r²SCAN gives trigonal VTi2SiC4 (#156) an atomic volume of 12 Å^3/atom.
r2SCAN+D3(BJ) predicts that triclinic C20H20F6O4PS12 (#2) (+1.5% uniaxial deformation along [010]) has a distance from hydrogen to the furthest atom in its first coordination sphere of 1.096 Å.
LDA predicts that orthorhombic RuPt (#51) has an average DOS within approximately ±0.4 eV of the Fermi level of 1.462 states/eV per atom.
N12 predicts that triclinic C7H5NO5 (#2) (+1.5% biaxial strain parallel to (001)) has a calculated E_gap of 2.6 eV.